First-principles data

1. Y2NH3 [P-3m1]: r2SCANh total magnetic moment per atom 0.0 Bohr magnetons per atom